Relaxed structures from a DFT study of a Ga vacancy near the interface of SiO2 on the polar faces of Al0.25Ga0.75N

They can include metastable forms and reference structures, such as a clean host or a free molecule. Learned potentials proposed many of the starting structures, and made any amorphous part.

A periodic cell (Al20Ga58H6N75O73Si33, charge +3), relaxed in r2SCAN:
265
Lattice="11.4786 0 0 -0.4415 11.4701 0 0.8757 -0.6175 24.9292" pbc="T T T"
N 2.291 8.816 0.391
N 8.487 7.142 0.49
N 4.658 11.014 0.497
N 5.415 7.928 0.65
Ga 3.757 0.85 0.723
N 9.406 4.129 0.703
N 6.239 4.872 0.748
N 3.302 5.713 0.707
N 0.159 6.413 0.69
N 1.896 0.34 0.787
N 10.735 9.519 0.812
N 7.253 1.879 0.878
N 4.144 2.698 0.924
N 1.059 3.356 0.862
N 7.776 10.322 0.856
N 10.46 1.122 1.009
Ga 8.031 5.384 1.245
Ga 1.91 7.023 1.236
Ga 10.285 7.678 1.214
Ga 4.068 9.28 1.15
Ga 6.775 0.066 1.32
Ga 11.162 4.672 1.314
Ga 7.215 8.498 1.275
Al 1.035 10.001 1.28
Ga 9.052 2.365 1.415
Ga 2.793 3.991 1.398
Al 5.024 6.174 1.351
Al 9.502 10.826 1.415
Al 0.717 1.598 1.455
Ga 5.935 3.149 1.482
N 1.032 9.809 3.108
N 8.027 5.416 3.243
N 1.973 6.984 3.243
N 10.237 7.674 3.202
N 7.141 8.485 3.241
N 4.064 9.247 3.192
N 6.647 0.099 3.292
N 2.813 4.054 3.344
N 11.177 4.646 3.277
N 5.012 6.234 3.265
N 9.427 10.776 3.305
N 0.94 1.561 3.39
N 9.021 2.357 3.373
N 5.887 3.177 3.406
N 3.225 0.954 3.556
Ga 0.159 6.481 3.837
Al 5.41 8.007 3.848
Al 2.325 8.761 3.822
Ga 10.798 9.472 3.799
Ga 10.398 1.055 3.908
Ga 4.091 2.78 3.932
Ga 1.076 3.493 3.938
Ga 9.392 4.192 3.916
Al 6.313 4.982 3.903
Al 3.275 5.793 3.894
Ga 8.492 7.208 3.873
Ga 7.621 10.272 3.885
Ga 4.449 10.998 3.919
N 2.035 0.739 3.971
Ga 7.212 1.85 3.953
N 10.336 1.106 5.844
N 6.32 4.99 5.804
N 3.244 5.76 5.805
N 0.183 6.473 5.831
N 8.503 7.252 5.836
N 5.397 8.05 5.771
N 2.402 8.744 5.792
N 10.754 9.517 5.782
N 7.177 1.839 5.895
N 4.107 2.679 5.868
N 1.006 3.486 5.869
N 9.443 4.22 5.869
N 7.623 10.316 5.853
N 4.577 11.016 5.879
Al 1.931 6.956 6.418
Al 6.806 0.082 6.492
Ga 8.948 2.42 6.451
Ga 5.937 3.235 6.504
Ga 2.788 4 6.499
Al 11.163 4.756 6.457
Ga 8.075 5.476 6.522
Ga 5.015 6.269 6.517
Ga 10.267 7.724 6.457
Ga 7.165 8.512 6.5
Al 4.13 9.25 6.481
Ga 0.97 9.73 6.536
Ga 9.425 10.769 6.456
Ga 4.014 0.957 6.6
Ga 0.386 1.87 6.597
N 11.194 4.68 8.334
N 1.932 6.981 8.309
N 6.755 0.117 8.378
N 3.68 0.912 8.44
N 0.664 1.59 8.418
N 8.984 2.386 8.364
N 5.868 3.239 8.442
N 2.815 3.943 8.411
N 10.285 7.789 8.402
N 4.178 9.246 8.38
N 1.077 10.116 8.395
N 9.44 10.774 8.379
N 8.04 5.452 8.467
N 5.063 6.259 8.504
N 7.135 8.493 8.46
Ga 10.278 1.09 9.017
Al 4.125 2.727 8.996
Ga 9.421 4.176 9.032
Ga 0.127 6.484 8.968
Ga 2.399 8.752 8.971
Ga 7.661 10.284 9.03
Al 1.969 0.38 9.073
Ga 7.212 1.919 9.051
Ga 1.045 3.439 9.091
Ga 3.276 5.721 9.072
Ga 8.518 7.251 9.12
Ga 10.757 9.549 9.128
Ga 4.584 11.029 9.091
Al 6.328 4.969 9.159
Al 5.432 8.016 9.18
N 4.092 2.747 10.808
N 10.311 1.125 10.892
N 9.44 4.111 10.931
N 0.157 6.503 10.878
N 2.358 8.696 10.883
N 7.707 10.305 10.933
N 2.011 0.406 10.995
N 7.262 1.93 10.988
N 0.996 3.318 11.004
N 3.198 5.739 11.041
N 4.538 11.039 11.042
N 6.323 4.943 11.104
N 8.542 7.259 11.05
N 10.841 9.601 11.096
N 5.345 8.093 11.155
Al 1.868 6.964 11.276
Ga 6.811 0.125 11.553
Ga 3.829 1.031 11.591
Al 0.56 1.542 11.586
Al 9.032 2.383 11.583
Ga 5.831 3.1 11.622
Ga 11.192 4.686 11.552
Ga 1.193 10.079 11.65
Ga 9.438 10.843 11.619
Ga 2.752 3.91 11.695
Ga 8.169 5.421 11.68
Ga 7.222 8.552 11.708
Al 3.946 9.348 11.698
Ga 4.984 6.226 11.832
Ga 10.331 7.751 11.772
O 5.051 1.953 13.036
O 2.645 9.805 13.112
O 11.727 0.905 13.179
H 2.789 3.779 13.207
O 6.962 -0.05 13.313
O 9.346 2.125 13.258
O 11.424 5.172 13.271
H 10.548 7.884 13.281
O 8.736 5.262 13.37
O 7.53 8.918 13.467
O 4.995 5.998 13.636
O 9.098 11.029 13.73
Si 10.321 1.073 13.987
Si 7.5 10.406 14.072
Si 10.114 5.245 14.21
O 3.281 7.703 14.502
Si 5.199 2.276 14.662
O 6.393 3.403 14.733
Si 3.004 9.282 14.683
O 4.404 10.041 14.88
Si 4.129 6.368 14.955
O 3.731 2.745 15.138
O 10.169 3.984 15.204
O 2.98 5.251 15.248
O 10.118 6.556 15.185
O 10.65 1.45 15.511
O 5.597 1.014 15.566
O 6.913 10.476 15.583
O 1.157 3.241 15.687
Si 2.685 3.765 15.839
O 1.913 9.515 15.838
O 7.76 5.602 15.858
Si 5.359 10.913 15.864
Si 11.075 2.956 16.03
Si 7.118 4.093 16.037
O 5.017 6.638 16.318
Si 8.951 6.675 16.289
O 8.648 8.274 16.512
O 10.944 9.638 16.643
O 8.121 3.028 16.726
O 5.892 4.309 17.08
Si 0.98 9.367 17.181
O 4.836 10.564 17.34
O 2.972 3.786 17.404
Si 9.495 9.388 17.35
O 10.607 3.076 17.582
Si 5.571 5.797 17.639
O 8.652 10.753 17.615
O 9.457 6.178 17.745
O 1.083 7.903 17.911
Si 9.045 2.978 18.072
O 1.448 10.505 18.259
O 6.906 6.297 18.462
O 4.379 5.659 18.711
Si 3.139 4.613 18.761
Si 8.487 0.038 18.938
O 8.858 1.596 18.864
Si 8.406 5.785 18.918
O 9.893 8.907 18.854
Si 4.936 10.996 18.897
O 1.827 5.524 19.019
O 6.913 -0.11 19.125
O 8.544 4.172 19.064
O 4.513 0.882 19.157
Si 1.373 7.051 19.286
Si 1.696 -0.374 19.769
O 3.439 3.436 19.822
O 4.471 9.701 19.78
O 2.089 1.188 19.939
O 2.575 7.824 20.044
Si 3.575 1.852 20.073
Si 9.957 9.836 20.19
O 11.216 10.84 20.229
O 8.875 6.496 20.292
O 11.557 6.888 20.27
O 8.672 10.796 20.26
Si 3.279 9.112 20.705
O 2.2 10.314 20.831
Si 10.167 7.122 21.043
O 10.01 8.713 21.342
O 4.263 1.864 21.552
O 5.817 -0.249 22.002
O 3.665 8.675 22.244
Si 5.261 1.141 22.55
O 10.114 6.434 22.559
O 6.196 8.57 23.052
O 5.349 4.134 23.242
O 1.569 7.245 23.193
O 11.494 4.202 23.297
Ga 6.105 10.306 23.349
O 1.551 0.878 23.442
O 6.418 1.896 23.403
O 8.789 4.069 23.388
O 2.754 4.639 23.36
O 7.413 6.204 23.394
O 10.156 1.857 23.462
O 4.69 6.572 23.501
Si 2.683 8.338 23.5
O 7.809 10.885 23.53
Ga 1.187 5.524 23.641
O 8.745 8.298 23.609
O 1.904 9.791 23.595
O 4.143 0.52 23.728
Ga 7.03 3.708 23.703
Si 8.97 6.706 23.667
O 10.375 10.333 23.708
Si 10.207 3.42 23.81
Si 4.205 5.048 23.824
Si 6.161 7.197 23.788
Si 2.647 -0.148 23.937
Ga 11.305 0.583 23.897
Si 8.889 9.829 24.008
H 11.541 8.993 24.722
H 8.115 1.248 24.779
H 1.953 2.726 24.763
H 5.169 2.27 24.851

A periodic cell (Al20Ga58H6N75O73Si33, charge +4, net moment 1 μB), relaxed in r2SCAN:
265
Lattice="11.4786 0 0 -0.4415 11.4701 0 0.8757 -0.6175 24.9292" pbc="T T T"
N 2.301 8.794 0.384
N 8.482 7.126 0.486
N 4.663 10.996 0.475
Ga 3.774 0.836 0.645
N 5.413 7.918 0.637
N 9.402 4.121 0.695
N 6.232 4.86 0.746
N 3.301 5.704 0.701
N 0.154 6.407 0.676
N 1.896 0.354 0.775
N 1.053 3.361 0.848
N 10.725 9.502 0.801
N 7.771 10.309 0.845
N 7.24 1.873 0.868
N 4.133 2.679 0.925
N 10.437 1.115 0.979
Ga 4.077 9.268 1.133
Ga 8.025 5.372 1.24
Ga 1.909 7.005 1.217
Ga 10.275 7.659 1.198
Al 1.031 10.003 1.157
Ga 6.774 0.057 1.297
Ga 11.153 4.67 1.304
Al 5.023 6.166 1.344
Ga 7.213 8.485 1.262
Al 0.68 1.607 1.394
Ga 9.037 2.36 1.397
Ga 2.791 3.985 1.392
Al 9.492 10.82 1.39
Ga 5.924 3.141 1.484
N 1.017 9.742 3.053
N 8.03 5.413 3.239
N 1.962 7.001 3.232
N 10.248 7.674 3.194
N 7.147 8.48 3.233
N 4.073 9.238 3.188
N 6.662 0.097 3.277
N 2.813 4.07 3.334
N 11.177 4.644 3.27
N 5.013 6.233 3.26
N 9.43 10.773 3.287
N 0.93 1.566 3.366
N 9.014 2.357 3.357
N 5.878 3.174 3.408
N 1.978 0.659 3.693
N 3.192 0.959 3.66
Ga 0.157 6.47 3.843
Al 2.37 8.736 3.846
Ga 10.748 9.459 3.816
Ga 10.362 1.053 3.901
Ga 1.086 3.503 3.934
Ga 9.392 4.189 3.915
Al 6.313 4.979 3.904
Al 3.277 5.8 3.892
Ga 8.491 7.202 3.873
Al 5.425 7.993 3.852
Ga 7.624 10.264 3.882
Ga 4.509 10.958 3.928
Ga 7.205 1.853 3.954
Ga 4.079 2.793 3.956
N 10.342 1.108 5.833
N 6.323 4.993 5.803
N 3.245 5.762 5.8
N 0.187 6.475 5.828
N 8.508 7.254 5.832
N 5.401 8.052 5.771
N 2.405 8.753 5.789
N 10.765 9.522 5.778
N 7.635 10.317 5.846
N 7.179 1.84 5.892
N 4.109 2.683 5.882
N 1.009 3.484 5.862
N 9.446 4.22 5.865
N 4.591 11.017 5.876
Al 1.935 6.951 6.428
Al 6.822 0.083 6.502
Ga 8.945 2.425 6.458
Ga 5.945 3.241 6.515
Ga 2.789 4.005 6.513
Al 11.163 4.76 6.462
Ga 8.078 5.478 6.528
Ga 5.019 6.269 6.527
Ga 10.266 7.719 6.469
Ga 7.171 8.513 6.509
Al 4.14 9.251 6.496
Ga 9.43 10.774 6.468
Ga 4.047 0.963 6.625
Ga 0.361 1.896 6.626
Ga 0.968 9.702 6.578
N 11.199 4.682 8.334
N 1.936 6.987 8.309
N 6.759 0.119 8.382
N 0.666 1.593 8.428
N 8.99 2.387 8.365
N 5.872 3.241 8.447
N 2.817 3.948 8.418
N 10.291 7.793 8.405
N 4.181 9.249 8.387
N 1.082 10.114 8.413
N 9.446 10.775 8.383
N 3.687 0.912 8.451
N 8.045 5.454 8.468
N 5.065 6.262 8.508
N 7.139 8.495 8.462
Ga 10.278 1.09 9.035
Al 4.129 2.733 9.01
Ga 9.426 4.178 9.042
Ga 0.133 6.487 8.981
Ga 2.407 8.749 8.997
Ga 7.666 10.286 9.043
Al 1.974 0.383 9.09
Ga 7.216 1.921 9.065
Ga 1.048 3.446 9.109
Ga 3.278 5.727 9.089
Ga 8.522 7.252 9.13
Ga 4.591 11.03 9.111
Al 6.333 4.972 9.17
Al 5.437 8.018 9.192
Ga 10.756 9.55 9.153
N 4.096 2.752 10.817
N 10.314 1.126 10.904
N 9.444 4.113 10.936
N 0.161 6.506 10.885
N 2.361 8.695 10.902
N 7.713 10.308 10.941
N 2.017 0.411 11.005
N 7.266 1.933 10.996
N 0.998 3.321 11.015
N 3.2 5.742 11.05
N 6.328 4.947 11.11
N 8.547 7.263 11.055
N 10.845 9.605 11.112
N 4.542 11.042 11.054
N 5.349 8.097 11.161
Al 1.869 6.964 11.308
Ga 6.816 0.128 11.566
Ga 3.836 1.037 11.611
Al 0.565 1.544 11.6
Al 9.036 2.386 11.596
Ga 5.835 3.104 11.636
Ga 11.193 4.689 11.567
Ga 9.441 10.847 11.645
Ga 2.756 3.913 11.709
Ga 8.173 5.425 11.69
Ga 7.226 8.555 11.719
Al 3.95 9.352 11.717
Ga 1.198 10.085 11.674
Ga 4.988 6.23 11.842
Ga 10.333 7.753 11.787
O 5.053 1.954 13.042
O 2.64 9.822 13.121
O 11.731 0.896 13.188
H 2.794 3.778 13.219
O 6.97 -0.048 13.323
O 9.355 2.126 13.267
O 11.438 5.184 13.28
H 10.552 7.887 13.296
O 8.752 5.27 13.373
O 7.537 8.919 13.474
O 4.996 6.005 13.642
O 9.103 11.029 13.737
Si 10.328 1.074 14.001
Si 7.505 10.406 14.084
Si 10.127 5.252 14.221
O 3.275 7.711 14.493
Si 5.202 2.284 14.67
O 6.397 3.41 14.731
Si 3.005 9.29 14.692
O 4.41 10.043 14.874
Si 4.124 6.378 14.959
O 3.733 2.754 15.14
O 10.175 3.986 15.206
O 2.977 5.259 15.249
O 10.129 6.561 15.196
O 10.657 1.451 15.523
O 5.602 1.019 15.567
O 6.915 10.477 15.592
O 1.16 3.245 15.694
Si 2.686 3.773 15.843
O 7.765 5.612 15.857
O 1.924 9.528 15.854
Si 5.36 10.918 15.862
Si 11.078 2.96 16.04
Si 7.12 4.104 16.037
O 5.011 6.655 16.32
Si 8.957 6.682 16.294
O 8.656 8.282 16.515
O 10.95 9.652 16.649
O 8.119 3.039 16.728
O 5.889 4.324 17.073
Si 0.983 9.376 17.191
O 4.826 10.571 17.335
O 2.974 3.797 17.408
Si 9.5 9.397 17.354
O 10.605 3.083 17.59
Si 5.568 5.811 17.637
O 8.655 10.759 17.62
O 9.457 6.185 17.753
O 1.084 7.908 17.912
Si 9.042 2.986 18.076
O 1.446 10.504 18.284
O 6.904 6.308 18.461
O 4.378 5.673 18.713
Si 3.139 4.627 18.762
Si 5.371 -0.46 18.888
Si 8.483 0.045 18.938
O 8.851 1.604 18.868
Si 8.399 5.79 18.919
O 9.902 8.917 18.86
O 1.827 5.535 19.029
O 6.908 -0.106 19.123
O 8.538 4.178 19.07
O 4.507 0.895 19.152
Si 1.368 7.06 19.287
Si 1.688 -0.362 19.787
O 3.435 3.451 19.826
O 4.458 9.718 19.775
O 2.084 1.2 19.949
Si 3.569 1.866 20.064
O 2.559 7.841 20.058
Si 9.952 9.844 20.197
O 8.865 6.501 20.298
O 11.552 6.897 20.273
O 8.665 10.803 20.264
O 11.212 10.847 20.26
Si 3.27 9.132 20.698
O 2.196 10.336 20.862
Si 10.159 7.128 21.037
O 9.995 8.717 21.349
O 4.264 1.877 21.545
O 5.831 -0.237 21.972
O 3.671 8.7 22.242
Si 5.268 1.147 22.524
O 10.119 6.429 22.557
O 6.195 8.551 23.026
O 5.349 4.134 23.234
O 1.586 7.224 23.177
O 11.496 4.178 23.289
Ga 6.121 10.289 23.289
O 1.531 0.857 23.425
O 6.407 1.891 23.412
O 10.129 1.85 23.45
O 8.789 4.079 23.39
O 2.748 4.616 23.366
O 7.403 6.183 23.386
O 4.674 6.569 23.493
Si 2.701 8.311 23.482
O 7.816 10.871 23.516
Ga 1.182 5.509 23.617
O 8.728 8.273 23.613
O 1.9 9.757 23.65
O 4.135 0.498 23.692
Ga 7.029 3.707 23.695
Si 8.964 6.679 23.655
O 10.376 10.306 23.709
Si 10.202 3.412 23.799
Si 4.2 5.039 23.814
Si 6.155 7.184 23.77
Si 2.636 -0.159 23.908
Ga 11.276 0.568 23.854
Si 8.885 9.805 23.994
H 1.954 2.75 24.748
H 11.511 8.969 24.711
H 8.095 1.251 24.769
H 5.168 2.265 24.853

A periodic cell (Al20Ga58H6N75O73Si33, net moment 1 μB), relaxed in r2SCAN:
265
Lattice="11.4786 0 0 -0.4415 11.4701 0 0.8757 -0.6175 24.9292" pbc="T T T"
N 2.292 8.839 0.432
N 8.491 7.167 0.488
N 4.622 11.048 0.567
N 9.399 4.146 0.686
N 6.238 4.886 0.746
N 3.289 5.717 0.723
N 0.156 6.447 0.708
N 5.418 7.925 0.679
N 1.032 3.397 0.834
N 10.747 9.565 0.828
N 7.781 10.318 0.836
N 1.878 0.401 0.868
N 10.366 1.124 0.919
N 7.217 1.894 0.868
N 4.125 2.701 0.937
Ga 10.291 7.719 1.237
Ga 4.082 9.29 1.207
Ga 6.785 0.071 1.344
Ga 3.734 0.84 1.258
Ga 11.15 4.699 1.335
Ga 8.028 5.4 1.253
Ga 1.915 7.04 1.277
Ga 7.216 8.507 1.301
Al 1.046 10.052 1.334
Al 0.599 1.646 1.413
Ga 9.007 2.382 1.404
Ga 2.78 3.976 1.423
Al 5.016 6.169 1.373
Al 9.484 10.845 1.434
Ga 5.901 3.163 1.496
N 3.938 0.906 3.207
N 8.029 5.441 3.243
N 10.253 7.716 3.213
N 4.11 9.205 3.216
N 1.07 9.822 3.162
N 6.773 0.074 3.3
N 0.447 1.827 3.266
N 11.156 4.71 3.284
N 5.01 6.21 3.278
N 1.985 6.983 3.263
N 7.155 8.475 3.254
N 9.436 10.787 3.308
N 8.956 2.402 3.351
N 5.905 3.205 3.412
N 2.808 3.998 3.361
Ga 10.281 1.095 3.948
Ga 9.385 4.208 3.924
Al 6.32 4.975 3.921
Al 3.269 5.748 3.912
Ga 0.163 6.508 3.867
Ga 8.512 7.216 3.891
Al 5.424 7.977 3.863
Al 2.371 8.761 3.877
Ga 10.815 9.514 3.853
Ga 7.663 10.256 3.915
Ga 4.576 10.967 3.927
Ga 7.192 1.862 3.966
Ga 4.111 2.681 3.961
Ga 1.037 3.5 3.969
N 6.325 4.972 5.819
N 3.236 5.751 5.817
N 0.184 6.457 5.85
N 8.519 7.243 5.849
N 5.414 8.023 5.78
N 2.411 8.727 5.815
N 10.764 9.509 5.811
N 10.303 1.11 5.873
N 7.183 1.835 5.904
N 4.115 2.658 5.891
N 0.994 3.465 5.89
N 9.44 4.214 5.874
N 7.623 10.305 5.875
N 4.602 10.998 5.887
N 1.934 0.356 6.017
Al 1.927 6.979 6.421
Ga 1.05 10.001 6.422
Al 6.77 0.081 6.486
Ga 3.734 0.849 6.47
Ga 0.584 1.655 6.462
Ga 8.969 2.402 6.46
Ga 5.902 3.191 6.493
Ga 2.783 3.964 6.472
Al 11.175 4.712 6.459
Ga 8.079 5.465 6.519
Ga 5.012 6.246 6.507
Ga 10.299 7.744 6.456
Ga 7.174 8.502 6.499
Al 4.138 9.246 6.458
Ga 9.431 10.771 6.454
N 11.181 4.671 8.343
N 1.93 6.957 8.326
N 6.762 0.105 8.383
N 3.682 0.888 8.437
N 0.644 1.584 8.416
N 8.974 2.386 8.379
N 5.867 3.228 8.448
N 2.812 3.919 8.403
N 10.276 7.77 8.408
N 4.18 9.229 8.372
N 1.066 10.088 8.415
N 9.438 10.766 8.39
N 8.035 5.443 8.474
N 5.062 6.245 8.505
N 7.133 8.479 8.467
Al 4.12 2.678 8.948
Ga 0.118 6.467 8.946
Ga 2.38 8.757 8.917
Al 1.957 0.366 9.029
Ga 10.303 1.101 8.976
Ga 7.207 1.907 9.03
Ga 1.03 3.397 9.041
Ga 9.415 4.166 9.024
Ga 3.275 5.687 9.04
Ga 7.659 10.279 9.008
Ga 4.565 11.037 9.032
Al 6.322 4.95 9.14
Ga 8.516 7.24 9.108
Ga 10.778 9.535 9.073
Al 5.424 8.006 9.158
N 4.088 2.726 10.785
N 10.301 1.118 10.88
N 9.434 4.102 10.936
N 0.154 6.488 10.871
N 2.362 8.685 10.856
N 7.694 10.289 10.926
N 1.991 0.388 10.988
N 7.256 1.913 10.98
N 0.993 3.307 10.986
N 3.203 5.72 11.028
N 4.534 11.021 11.022
N 6.317 4.929 11.102
N 8.537 7.242 11.051
N 10.828 9.577 11.076
Al 1.875 6.952 11.195
N 5.344 8.077 11.152
Ga 6.795 0.112 11.529
Ga 3.802 0.997 11.504
Ga 11.198 4.672 11.525
Ga 9.435 10.83 11.541
Al 0.552 1.536 11.559
Al 9.022 2.367 11.562
Ga 5.822 3.08 11.588
Ga 1.178 10.052 11.569
Ga 2.748 3.889 11.661
Ga 8.163 5.407 11.668
Ga 10.332 7.74 11.747
Ga 7.22 8.538 11.694
Al 3.943 9.334 11.665
Ga 4.977 6.213 11.806
O 5.077 1.973 13.037
O 2.682 9.752 13.109
O 11.719 0.947 13.178
H 2.794 3.772 13.179
O 6.949 -0.066 13.299
O 9.315 2.127 13.254
O 11.399 5.137 13.264
H 10.541 7.856 13.26
O 8.702 5.257 13.382
O 7.528 8.91 13.463
O 4.994 6.026 13.632
O 9.094 11.031 13.743
Si 10.303 1.076 13.962
Si 7.507 10.405 14.048
Si 10.093 5.234 14.192
Si 5.213 2.271 14.647
O 3.283 7.697 14.609
Si 3.012 9.28 14.682
O 6.392 3.412 14.765
O 4.401 10.048 14.914
Si 4.144 6.357 14.963
O 3.74 2.718 15.148
O 10.16 3.995 15.222
O 2.998 5.232 15.247
O 10.109 6.548 15.178
O 10.635 1.452 15.497
O 5.621 1.019 15.571
O 6.928 10.473 15.57
O 1.16 3.233 15.682
Si 2.694 3.747 15.824
O 1.895 9.542 15.821
O 7.762 5.586 15.891
Si 5.382 10.917 15.863
Si 11.074 2.949 16.013
Si 7.129 4.072 16.063
O 5.047 6.59 16.33
Si 8.957 6.665 16.289
O 8.643 8.263 16.519
O 10.927 9.654 16.646
O 8.138 3.004 16.739
O 5.925 4.273 17.137
Si 0.974 9.389 17.166
O 2.978 3.778 17.393
Si 9.479 9.39 17.352
O 4.892 10.565 17.354
O 10.628 3.06 17.578
O 8.619 10.742 17.631
Si 5.59 5.769 17.66
O 9.473 6.177 17.746
O 1.076 7.929 17.91
Si 9.071 2.964 18.077
O 1.444 10.532 18.238
O 6.921 6.283 18.485
Si 3.134 4.608 18.749
O 4.387 5.641 18.722
Si 5.378 -0.461 18.909
O 8.888 1.586 18.879
Si 8.43 5.78 18.924
O 9.883 8.906 18.85
Si 8.479 0.036 18.963
O 1.827 5.536 18.973
O 4.49 0.887 19.116
O 8.577 4.165 19.064
O 6.905 -0.069 19.171
Si 1.382 7.061 19.276
Si 1.693 -0.373 19.762
O 3.405 3.434 19.814
O 4.458 9.72 19.79
O 2.1 1.181 19.959
O 2.603 7.813 20.018
Si 3.586 1.852 20.078
Si 9.961 9.835 20.189
O 11.198 10.865 20.183
O 8.9 6.497 20.288
O 11.574 6.879 20.266
O 8.664 10.778 20.272
Si 3.276 9.105 20.722
O 2.159 10.273 20.812
Si 10.188 7.118 21.058
O 10.053 8.712 21.326
O 4.332 1.883 21.507
O 5.786 -0.267 22.074
O 3.648 8.655 22.244
Si 5.252 1.148 22.591
O 10.106 6.447 22.562
O 6.162 8.62 23.137
O 5.34 4.159 23.246
O 1.55 7.312 23.23
O 11.483 4.274 23.291
O 2.75 4.699 23.345
O 6.455 1.923 23.361
O 10.199 1.912 23.372
O 8.781 4.096 23.38
O 7.403 6.241 23.393
O 1.55 0.883 23.51
O 4.688 6.593 23.529
Ga 6.021 10.356 23.51
O 8.204 -0.572 23.557
O 8.741 8.319 23.566
Si 2.692 8.382 23.551
O 1.994 9.865 23.643
O 10.336 10.347 23.596
O 4.135 0.638 23.738
Ga 7.019 3.709 23.725
Ga 1.189 5.577 23.683
Si 8.96 6.732 23.677
Si 10.21 3.455 23.796
Si 6.154 7.225 23.83
Ga 11.277 0.586 23.865
Si 4.201 5.067 23.851
Si 2.715 -0.067 24.029
Si 8.867 9.849 23.991
H 1.945 2.791 24.738
H 11.572 9.041 24.737
H 8.053 1.247 24.771
H 5.092 2.15 24.854
